LaYCu2In6 in Amm2 by HSE06 → computed band gap 0.00 eV
BaBi2O4 in R-3m by r2SCAN+rVV10 → m_e* 0.66 mₑ